DFT results

GaCo3Fe2 [No. 164], (0001) surface plane / r2SCAN / γ_surf 2.6 J/m²
WV2 [No. 139], (213) surface plane / r2SCAN / γ_surf 3.2 J/m²
TaCu5La2Ba4O14 [No. 127], (001) surface plane / PBEsol / γ_surf 1.2 J/m²
SnGa4Sb2Te [No. 121], (110) surface plane / r2SCAN+rVV10 / γ_surf 0.7 J/m²
Co5W [No. 194], (0001) surface plane / r2SCAN / γ_surf 2.4 J/m²
ThSe [I41md], (101) surface / r2SCAN+rVV10 / γ_surf 1.2 J/m²
NbZrLiN3 [No. 63], (100) surface plane / PBEsol / γ_surf 1.3 J/m²
CrNiO4 [No. 63], (111) surface plane / r2SCAN / γ_surf 0.8 J/m²
UTaN3 [Pnma], (010) surface / r2SCAN / γ_surf 1.8 J/m²
Ti15S28 [No. 2], (001) surface plane / r2SCAN+rVV10 / γ_surf 0.3 J/m²
VInO4 [No. 62], (110) surface plane / r2SCAN+rVV10 / γ_surf 1.0 J/m²
B-Ta2O5 [No. 15], (111) surface plane / r2SCAN / γ_surf 1.0 J/m²
MoSc3Y3Sb2 [No. 189], (11-20) surface plane / r2SCAN / γ_surf 1.1 J/m²
In3CuGd12O24 [No. 148], (0001) surface plane / r2SCAN (remark: may be polar) / γ_surf 1.2 J/m²
NiPrB [No. 129], (001) surface plane, non-spin-polarized / r2SCAN / γ_surf 0.7 J/m²
Ir2As [No. 225], (210) surface plane / r2SCAN+rVV10 / γ_surf 1.9 J/m²
HfAgCsTe3 [No. 11], (010) surface plane / r2SCAN+rVV10 / γ_surf 0.4 J/m²
BeMg15O16 [No. 8], (112) surface plane / r2SCAN (remark: may be polar) / γ_surf 1.5 J/m²
In2La3KTe3 [No. 156], (10-13) surface plane / r2SCAN+rVV10 / γ_surf 0.6 J/m²
Zr5Pd5Cu2Au8 [P2/c], (10-1) surface / r2SCAN / γ_surf 1.6 J/m²
Al2GaN3 [No. 119], (116) surface plane / r2SCAN / γ_surf 2.4 J/m²
HgRb2H4 [No. 11], (100) surface plane / r2SCAN / γ_surf 0.2 J/m²
SnIn6Pb11Te12I6 [No. 3], (001) surface plane / r2SCAN+rVV10 / γ_surf 0.3 J/m²
Cu2NaSbS4 [No. 82], (121) surface plane / r2SCAN+rVV10 (remark: may be polar) / γ_surf 0.5 J/m²